Computed values

Compound	Case	Method	Remark	Zr 3d5/2 XPS peak position on a binding-energy scale zeroed at the adsorbate-free surface's vacuum level and calibrated with one measured line [eV]
hydroxylated monoclinic ZrO2 (-111) facet with 4.5 μ-OH groups per nm²	surface Zr atom (bonded to 6 O, and to S of the adsorbate; 1.2 Å below the adsorbate-free surface's top heavy atom) beside reacted BuSH (split into C4H9S (on Zr) and H (on O)), θ = 0.75 nm⁻²	PBEsol ΔSCF on r2SCAN+rVV10 geometries	its lab check passed, but had no case like this; its calibration, in a metal, may not carry over; other products may be lower; less sure for a transition metal in a compound	185.72